HSEsol+SOC run on Sc4Pd4SnPb (P4/m) finished: computed energy band gap = 0.00 eV
r2SCAN+SOC run on Au2SnBi(11-20) slab (P-6m2), 6.7 Å thick layer finished: computed energy band gap = 0.00 eV
HSE run on CdHgZn2Te4 (I-4) finished: computed energy band gap = 1.33 eV
r²SCAN run on W2MoCrC4 (P-62m) finished: computed energy band gap = 0.00 eV
HISS run on Sc2In2GaN5(110) slab (C2/m), 12.1 Å thick layer finished: computed energy band gap = 2.04 eV
HSE run on Ba2YS3, (10-10)-cut slab, ca. 14 Å thick, in the ordered crystal's own setting finished: computed energy band gap = 0.00 eV
GGA-PBEsol run on Y6RhZn5(010) slab (Cmmm), 22.2 Å thick layer finished: computed energy band gap = 0.00 eV
HSE run on TiRu6Al5(010) slab (Cmmm), 12.7 Å thick layer finished: computed energy band gap = 0.00 eV